Calculated properties

ZrHfC₂ in P4/mmm | r2SCAN+rVV10 (remark: doubtful: it includes the strain energy of another functional's geometry) | E_mix (ref. ZrC and HfC, both Fm3̄m) 5.975 meV per atom